Computed values

crystal & space group & method & remark & highest zone-center phonon [cm⁻¹] \\
\hline
Ga₃PAsSb & Cm & PET-OMAD-S (machine-learned potential) & without LO-TO splitting & 345 \\